Computed values

With r2SCAN meta-GGA, we obtain for orthorhombic Fe$_2$Pd$_4$CuPt (Cmmm, #65) a density of states within about 0.2 eV of the Fermi level of 0.506 states/eV per atom, a spin polarisation near the Fermi level of -37.57 % and a largest spin moment on one atom of 3.543 μB.